Computed values

Q: What does HSE06 give for a complex of vanadium on the silicon site and fluorine on the carbon site in 4H-silicon carbide (4H polytype, charge 0, spin 1, on the hexagonal site of Si and the quasi-cubic site of C, about Cs symmetry, nucleus: C with 3 Si at 1.85 to 1.87 Å and 1 V at 2.01 Å, 2.01 Å from the atom with the most spin, mean of 2 alike)?
A: The isotropic ¹³C hyperfine coupling constant is -14.5 MHz, the axial component b of the carbon-13 hyperfine tensor (A∥ = a + 2b) is 0.43 MHz, the N↑ − N↓ in the atom's Voronoi cell is -0.016 electrons, the s-projected spin magnetization within the atom's PAW sphere is -0.005 electrons and the l = 1 component of the spin population in the atom's PAW sphere is -0.026 electrons.

Task: estimate the binary-encounter-Bethe (BEB) theory on G0W0 levels//ωB97X-D3(BJ) result for gaseous SnCl2(NH2)2 (name: diamidodichlorotin) (remark: not checked against measurements).
Answer: Maxwell-averaged electron ionisation rate coefficient ⟨σv⟩ at T$_e$ = 2 eV 3.2e-16 m³/s, Maxwell-averaged electron ionisation rate coefficient ⟨σv⟩ at T$_e$ = 3 eV 3e-15 m³/s, Maxwell-averaged electron ionisation rate coefficient ⟨σv⟩ at T$_e$ = 5 eV 2.1e-14 m³/s and Maxwell-averaged electron ionisation rate coefficient ⟨σv⟩ at T$_e$ = 10 eV 1.1e-13 m³/s